formula  space group  system  functional  result
monoclinic lithium tetrahydridoberyllate  P2_1/c  -  DD-RSH-CAM  calculated energy by which the lowest direct gap exceeds the band gap with the DD-RSH-CAM functional 0.00 eV
triclinic LiSrAuC4  P1  -  r²SCAN  volumetric mass density 4.63 g cm⁻³; cohesive energy 5.21 eV per atom
IrTe2I  Pca21  -  r2SCAN+D4  volumetric mass density 8.60 g cm⁻³
Y2MnCrO7  Imma  -  HSE  largest atom-resolved magnetic moment 2.70 Bohr magnetons; saturation magnetic polarisation Js 0.48 T; FM stabilisation energy against the most favourable competing order 7 meV per magnetic atom
rhombohedral CoFe2SiO6  R3  start: HSE06  DFT (HSE06)  HSE06 starting-point band gap for G0W0 2.46 eV
tetragonal KFeBr4  I-42m  -  r2SCAN+U+rVV10  ΔHf -1.11 eV per atom
W3B16  P3m1  -  GGA-PBE  ΔHf 0.11 eV per atom
alpha-germanium(II) telluride  -  -  r2SCAN+D4  exfoliation energy per unit area 21.6 meV/Å^2
orthorhombic SrCeN2  Pmm2  -  HSE  calculated Eg^dir 0.65 eV
hexagonal LaSeBr  P-62m  -  GGA-PBE  atomic volume 27.6 Å3/atom
cubic Ti3Pd4Sb4  P-43m  -  GGA-PBE  atomic volume 21.6 Å3/atom
cubic ZrAuIn  F-43m  -  r²SCAN  atomic volume 22.5 Å3/atom